Simulation summary

transition-state theory on r2SCAN+rVV10 run on amorphous phase of Hf2Si2O5N2, reaction Si-N + H2 → Si-H + H-N of one molecule with one Si-N bond, at one 1.68 Å bond picked for a low transition state, with the attacked Si bonded to 2 O and 2 N, and the leaving N to 2 Si and 1 Hf at angles of 121° and 128° to the bond (remark: not checked against measurements; a learned potential made the glass; other bonds change too; includes the molecule's move from another atom, where it may react more easily; the attacked bond doesn't fully break; no tunnelling or back reaction) finished: base-10 logarithm of the ZPE-inclusive rate prefactor in s⁻¹ at 25 °C = 12.9, base-10 logarithm of the ZPE-inclusive rate prefactor in s⁻¹ at 400 °C = 12.6, base-10 logarithm of the ZPE-inclusive rate prefactor in s⁻¹ at 900 °C = 12.4
RPBE//rev-vdW-DF2 run on reaction NH* → H* + N* on Al/Cu-terminated η2-CuAl(001) (axes b < c < a) finished: E_TS − E_IS, with the adsorbed reactant as initial state = 1.89 eV
HSE06 run on w-aluminum nitride, vanadium on the Al site, charge +1, spin 1/2, about Cs symmetry, nucleus: Al with 4 N at 1.87 to 1.92 Å, 3.14 Å from the atom with the most spin, mean of 2 alike (remark: sensitive to the k-mesh; the isotropic part lacks core polarization) finished: smallest-magnitude principal value of the ²⁷Al hyperfine tensor = 9.55 MHz, intermediate-magnitude principal value of the ²⁷Al hyperfine tensor = 9.96 MHz, aluminum-27 A-tensor principal value with the largest magnitude = 13.2 MHz
PBEsol on HSE06 geometries run on alpha-quartz SiO2 (space group P3221), Cd on Si's site, charge -1, spin 1/2, about C1 symmetry, nucleus: O with 1 Si at 1.57 Å and 1 Cd at 2.05 Å, 2.97 Å from the atom with the most spin finished: isotropic hyperfine interaction with the oxygen-17 nucleus = -4.51 MHz, anisotropic ¹⁷O hyperfine coupling constant b (A∥ = a + 2b) = -20.5 MHz, net spin within the atom's Voronoi cell = 0.137 electrons
rev-vdW-DF2 run on hydroxylated α-Al2O3(0001) (15.3 bridging OH/nm²), band of the scissor of CH2 bonded to two C (mixed with the antisymmetric deformation of CH3 bonded to C; one mode per cell) at the reacting site after the step O-H* + Si(nPr)Cl3 → O-Si(nPr)Cl2* + HCl, 1.4 nm² surface cell (remark: such values missed their lab check in r2SCAN+rVV10; the product may have lower forms) finished: vibrational frequency in the harmonic approximation = 1457 1/cm
r2SCAN run on rutile (titanium dioxide), Fe_Ti, total magnetization (μB): 4 for q = 0, 5 for q = -1 (remark: depends on the cell's size; the host also self-traps holes; such energies were too low in their lab check) finished: vertical hole photoionization energy of the defect in charge state 0 = 1.73 eV
ωB97X-D3(BJ) run on transition state of the gas-phase oxidative addition Ru(CH3)Cp(CO) + H2O → RuH(CH3)Cp(OH)(CO), on the singlet potential energy surface finished: breaking O–H bond length = 1.52 Å, MBO(O–H) for the breaking bond = 0.22, bond-forming Ru···O distance = 2.10 Å, Mayer bond order (MBO) of the Ru–O bond being formed = 0.63, bond-forming Ru···H distance = 1.58 Å, Mayer bond order (MBO) of the Ru–H bond being formed = 0.66
r2SCAN on HSE06 geometries run on monoclinic zirconia (space group P21/c, no. 14), Ru_Zr, charge +2, spin 1, about C1 symmetry, nucleus: O with 1 Ru at 1.84 Å and 2 Zr at 2.29 to 2.30 Å, 1.84 Å from the atom with the most spin (remark: the ground state is unsure; in a test radical the isotropic part was over 25% off the all-electron value) finished: isotropic hyperfine interaction with the oxygen-17 nucleus = -13.5 MHz, anisotropic ¹⁷O hyperfine coupling constant b (A∥ = a + 2b) = -11.3 MHz